ZnFe2 in Cmcm by DFT (r2SCAN) => mean Fe Bader volume 12.1 Å3, mean Zn Bader volume 12.2 Å3